GaInO3 in R3c was studied in WC, where its hole effective mass m_h* harmonically averaged over directions equals 1.504 m0.

Within SevenNet-l3i5 (machine-learned potential), Si5C3Ge2 in P3m1 is found to have a lowest zone-center optical phonon frequency (negative if imaginary) of 35.80 cm^-1.

Within r2SCAN meta-GGA, HfPdTe2S2 in P2/m is found to have a density of 6.915 g/cc, an average distance from each atom to its closest neighbor of 2.590 Å, a lattice parameter along the a axis of 6.080 Å, a b of 3.747 Å, a length of lattice vector c of 6.371 Å and a lattice angle β of the conventional cell of 91.50 degrees.

Within GGA-PBEsol, TaNb2W3 in C2/m, #12 is found to have a ΔH_f of -0.07 eV/atom.

Cd2SeTe in R-3m, #166 was studied in PET-MAD-S 1.6 (machine-learned potential), where its lowest zone-center optical phonon frequency (negative if imaginary) equals 36.27 cm^-1.

Within GGA-PBE, Cr3Re3C in Fd-3m, #227 is found to have a lattice parameter along the a axis of 11.08 Å.

ScGeSe2I in I-4m2, #119 was studied in RPBE+SOC, where its ΔH_f equals -0.73 eV/atom.

In experiments on unstrained TiO2 (rutile, P42/mnm), the highest zone-centre phonon is 826 cm⁻¹ (B2g, highest Raman-active mode). Within r2SCAN meta-GGA, rutile (TiO2) (biaxially strained by +1.5% in the (001) plane) (remark: without LO-TO splitting) is found to have a highest optical phonon frequency at Γ of 783 cm^-1.

Mo2RhNiAl4 in R-3m was studied in MACE-MPA-0 (machine-learned potential) (remark: without LO-TO splitting), where its highest optical phonon frequency at Γ equals 352 cm^-1.

RuWO5 in Amm2, #38 was studied in CHGNet 0.3.0 (machine-learned potential), where its compression modulus equals 170 GPa.

CuGaS2 in R-3m, #166 (biaxially strained by +3% in the (0001) plane) was studied in GGA-PBEsol, where its mean density of states in a window of roughly ±0.2 eV centred on E_F equals 0.384 states/eV per atom, its Fermi velocity averaged over the Fermi surface equals 4.355 10⁵ m/s, its elastic strain energy equals 14.60 meV/atom and its mean in-plane stress σ_∥ (positive = tensile) equals 5.105 GPa.

Within SevenNet-l3i5+D3(BJ) (machine-learned potential), Sn3GeSi2N8 in Pm, #6 (biaxially strained by +0.5% in the (100) plane) is found to have an elastic strain energy of 0.347 meV/atom and a mean in-plane stress σ_∥ (positive = tensile) of 0.792 GPa.

Within r2SCAN meta-GGA, HfVC in P3m1, #156 is found to have an atomic volume of 13.5 Å³ per atom.

Within HSE06@PBE, K5AgS3 in P-62m (+1% biaxial strain in the (0001) plane) is found to have a calculated lowest direct band-gap energy E_dir of 2.112 eV.

As measured, SnO2 (P42/mnm) has a band gap of 3.47 eV (298 K). cassiterite (SnO2) was studied in HSE06@PBE, where its calculated band gap equals 3.00 eV.

In experiments on unstrained MgF2 (P42/mnm), the optical gap is 11.8 eV (single crystal, approximate one-photon absorption edge). Within GW (G0W0@PBE), sellaite (MgF2) (uniaxial strain ε = -1.5% along [100]) is found to have a calculated lowest direct band-gap energy E_dir of 11.41 eV.

Within HSE06 hybrid DFT, Cd2MgSeTe2 in P3m1, #156 is found to have a calculated lowest direct band-gap energy E_dir of 1.349 eV.

Within GGA-PBE, ZnCdSn2O4 in Amm2 is found to have a density of 6.235 g/cc, an average distance from each atom to its closest neighbor of 2.130 Å, a lattice parameter along the a axis of 3.249 Å, a b of 9.150 Å, a length of lattice vector c of 8.586 Å and a mean bond length between the Zn site and its 4 nearest neighbours of 2.110 Å.

HfTiMo2C4 in C2/m, #12 was studied in PBE+rVV10L, where its calculated band gap equals 0.00 eV.

HfNiGe in F-43m was studied in MACE-MPA-0 (machine-learned potential), where its compression modulus equals 151 GPa.

Within r2SCAN meta-GGA, Ti2IrPdSi4 in Pm, #6 (uniaxial strain ε = +0.75% along [010]) is found to have a longest Ir bond length in the first coordination shell of 2.646 Å and a mean lateral strain ε_lat of -0.358 %.

TaCoAl2 in P4/mmm, #123 was studied in RPBE (remark: doubtful), where its magnetic moment per atom equals 0.11 μB per atom.

Within PET-OMAD-S (machine-learned potential), YGaAl2N4 in C2/m, #12 is found to have a lowest zone-center optical phonon frequency (negative if imaginary) of 111.4 cm^-1.

Na2MgGeO4 in C2/m was studied in GGA-PBEsol, where its atomic volume equals 10.3 Å³ per atom.

MoSiC2 in P3m1, #156 was studied in r2SCAN meta-GGA, where its ΔH_f equals 0.13 eV/atom.

NbPtTe4 in P2/m was studied in r2SCAN meta-GGA (remark: doubtful: it includes the strain energy of another functional's geometry), where its ΔH_f equals -0.31 eV/atom.

Zn8S5Se3 in P3m1, #156 (uniaxial strain ε = +2% along [1-100]) was studied in GGA-PBEsol, where its electron band mass equals 0.14 m0.

Hf3SnO8 in Immm, #71 was studied in GGA-PBEsol, where its ΔH_f equals -3.15 eV/atom.

Within BLYP, TiGeO4 in F-43m (at 4.5 GPa) (remark: without LO-TO splitting) is found to have a highest optical phonon frequency at Γ of 1048 cm^-1.

Within GGA-PBE, CsScCl4 in P42/nmc, #137 is found to have a hole effective mass m_h* harmonically averaged over directions of 2.027 m0.

dyscrasite (Ag3Sb) in Pmm2, #25 (uniaxial strain ε = +1.6% along [100]) was studied in LAK, where its mean density of states in a window of roughly ±0.2 eV centred on E_F equals 0.277 states/eV per atom and its Fermi velocity averaged over the Fermi surface equals 9.136 10⁵ m/s.

Ni2AuSn in P42/mmc, #131 was studied in GGA-PBEsol (remark: doubtful: it includes the strain energy of another functional's geometry), where its energy relative to the Fm-3m ordering equals 67.29 meV/atom.